First-principles data

r²SCAN predicts that Ag substituting for Cr in Cr-Ir compound CrIr<sub>3</sub> (space group Pm-3m, #221) (1 of 8 replaced) has an energy of substitution of 2.79 eV. WC predicts that the (100) facet of Sc-Pt-Zn compound ScPt<sub>2</sub>Zn (space group I-4m2, #119) (7.6 Å thick layer) has a density of states within about 0.2 eV of the Fermi energy of 0.547 states/eV per atom. rev-vdW-DF2 gives a 2D sheet of GeTe (space group P2<sub>1</sub>2<sub>1</sub>2<sub>1</sub>, #19) (1L) a mean nearest-neighbor separation of 2.645 Å, a thickness between the outermost atoms of 3.483 Å, a lattice parameter a of 4.701 Å and a b lattice parameter of 8.667 Å. PET-OMat-S (machine-learned potential) gives ReWCr10 (space group P-1) a shear modulus (VRH average) of 118.5 GPa, an aggregate Young's modulus Y (VRH) of 303.4 GPa, a maximum zone-centre phonon frequency ω<sub>max</sub> of the modelled cell of 336.1 cm^-1, an energy relative to the composition-weighted average of WCr<sub>5</sub> and ReCr<sub>5</sub> in their C2/m forms of -2.416 meV atom⁻¹, a VRH Poisson's ratio of 0.281 and an aggregate compressional wave velocity V<sub>P</sub> of 6.234 km/s. r²SCAN+SOC gives a neutral Sb vacancy in Ge2SbS3 (space group P-1) (36-atom cell) a density of states within about 0.4 eV of the Fermi energy of 0.199 states/eV per atom. r²SCAN gives the (11-20) surface of CdHgO2 (space group R-3m) (5.2 Å film) an ionization potential of 5.47 eV. GGA-PBEsol gives a neutral Sc interstitial in ScPd5Si (space group P4/mmm) (28-atom cell, from the pure elements) a defect formation enthalpy ΔH<sub>f</sub> of -0.77 eV. HSE predicts that In substituting for Mg in MgCo2B2 (space group I4/mmm) (1 in 5) (remark: doubtful: it includes the strain energy of another functional's geometry) has an energy of substitution of 1.00 eV. HISS gives Ru substituting for Hf (12-fold site) in Hf<sub>5</sub>Te<sub>4</sub> (hafnium telluride) (space group I4/m, #87) (1 of 15 replaced) a density of states within about 0.4 eV of the Fermi energy of 0.428 states/eV per atom. HSE gives Rh substituting for Pt (site 3 of 3) in a sheet of ordered PtS<sub>1.5</sub>Se<sub>0.5</sub> (1 of 12 replaced) a vacuum work function of 6.64 eV. vdW-DF-cx gives Ir substituting for Sr in scheelite-type SrMoO<sub>4</sub> (1 of 4 replaced) (remark: doubtful: it includes the strain energy of another functional's geometry) an energy of substitution of 9.92 eV. GGA-PBEsol predicts that Te substituting for Se in TiSn<sub>3</sub>S<sub>6</sub>Se<sub>2</sub> (space group C2, #5) (1 of 4 replaced) has an energy of substitution of 0.52 eV.